- Mg8InBi6 (R-3): r2SCAN+rVV10 real part of the dielectric function at 633 nm 20, Im(ε) at 633 nm 13